Calculated properties

crystal, symmetry, system, theory, calculated electronic band gap [eV], observed
SrIn2O4 (strontium indate), "Pnma, orthorhombic", "+2.4% uniaxial strain along [001], other dimensions held", r2SCAN+rVV10, 2.51, "unstrained SrIn2O4 (tunnel structure, Pnma): band gap = 3.6 eV"